Computed values

1. Cu2ScGaO4 (space group P-3m1): PBEsol lattice constant a 3.092 Å, lattice constant c 11.39 Å
2. cubic Laves phase MgZn₂, neutral interstitial H, 24-atom supercell: r2SCAN density of states within about 0.4 eV of the Fermi level 0.238 states/eV per atom